DFT results

Q: What does DFT (PBE) give for SiGe (R-3m)?
A: The a is 3.971 Å, the unit-cell parameter c is 19.42 Å, the density is 3.784 g cm⁻³, the average nearest-neighbor distance ⟨d_NN⟩ is 2.397 Å, the minimum first-shell distance around Ge is 2.431 Å and the maximum distance from Ge to its first-shell neighbors is 2.495 Å.

Task: estimate the SevenNet-l3i5 (machine-learned potential) result for MnFe2Co8Ni (Cmm2, orthorhombic).
Answer: incompressibility 205 GPa